Simulation summary

Compound; Symmetry; Case; Theory; Remark; Result
tetragonal Pb4HgTeSe4; I4/m; -; TM; doubtful: it includes the strain energy of another functional's geometry; formation enthalpy -0.41 eV per atom
trigonal BaSrSeSO8; P3m1; ε_biax = +0.5% in the (10-10) plane; GGA-PBEsol; -; volume 17.7 Å³/atom
Ag4TeSe; P4mm; -; HSE; -; "theoretical density 6.179 g/cm³; mean distance to the closest neighbouring atom 2.575 Å; unit-cell edge length a 6.037 Å; cell length c 4.704 Å; ⟨dNN⟩ (Te site, 4-fold coordination) 2.692 Å"
cubic ScCo2Sn; Fm-3m; at p = 5 GPa; HSE; -; calculated band gap 0.00 eV
orthorhombic SiS2; Ibam; at p = 6 GPa; DD-RSH-CAM; -; calculated lowest direct bandgap 4.489 eV
tetragonal Cu2ZnI4; I-42m; -; GFN1-xTB (tight binding); -; frequency of the lowest Γ-point optical mode (negative values denote imaginary frequencies) 54.98 1/cm
CuTlSSe; I212121; -; r²SCAN; -; "theoretical density 6.571 g/cm³; mean distance to the closest neighbouring atom 2.403 Å; unit-cell edge length a 5.744 Å; b 5.765 Å; cell length c 11.57 Å; ⟨dNN⟩ (Tl site, 4-fold coordination) 2.661 Å"
cubic YZrF6; Fm-3m; at the lattice parameters of ScZrF6; LDA; -; D(E) averaged from about 0.2 eV below to about 0.2 eV above EF 0.559 states/eV per atom
cubic Cs2ZnGeCl6; Fm-3m; -; HISS; -; frequency of the lowest Γ-point optical mode (negative values denote imaginary frequencies) -70.85 1/cm
AlLa2Y; P4/mmm; -; OFR2; -; "D(E) averaged from about 0.2 eV below to about 0.2 eV above EF 1.379 states/eV per atom; avg. Fermi velocity vF 2.848 10⁵ m/s"
monoclinic Y2AuZn; Pm; -; GGA-PBEsol; -; bulk elastic modulus 74 GPa
orthorhombic Cs2NaLiTeSe; I212121; -; r²SCAN; -; average distance d_avg from Se to the 4 nearest atoms 2.848 Å